Within GGA-PBEsol, a (100)-oriented tetragonal Au4Cu3 surface in I4/mmm, tetragonal (4.4 Å film) (remark: doubtful) is found to have an average DOS within approximately ±0.2 eV of the Fermi level of 0.372 states/eV per atom.
Within MVS, monoclinic Si2CGe in C2/m, monoclinic is found to have an average DOS within approximately ±0.2 eV of the Fermi level of 0.086 states/eV per atom.
Within r²SCAN, a (11-20)-oriented trigonal Hf2ZrC2N surface in P3m1, trigonal (6.5 Å film) is found to have an average DOS within approximately ±0.2 eV of the Fermi level of 0.481 states/eV per atom.
Within r²SCAN, the (11-20) surface of Pt4Cu3Al3 in P3m1 (4.2 Å film) (remark: doubtful) is found to have an average DOS within approximately ±0.2 eV of the Fermi level of 0.372 states/eV per atom.
a (100)-oriented tetragonal ThIrSi3 surface in I4mm, tetragonal (4.2 Å film) was studied in r²SCAN, where its average DOS within approximately ±0.2 eV of the Fermi level equals 0.478 states/eV per atom.
a (110)-oriented monoclinic La4Pd2Sn5 surface in C2/m, monoclinic (4.3 Å film) was studied in r²SCAN+SOC, where its average DOS within approximately ±0.2 eV of the Fermi level equals 0.812 states/eV per atom.
a (110)-oriented tetragonal Mg5Rh4In surface in P4/mmm, tetragonal (8.8 Å film) was studied in HISS, where its average DOS within approximately ±0.2 eV of the Fermi level equals 0.373 states/eV per atom.
Within GGA-PBEsol, a (10-11)-oriented trigonal Ba3Sr2In4 surface in P-3m1, trigonal (4.6 Å film) (remark: doubtful: the average over energy may be far from the value at the Fermi level itself, and can even change the other way) is found to have an average DOS within approximately ±0.2 eV of the Fermi level of 0.939 states/eV per atom.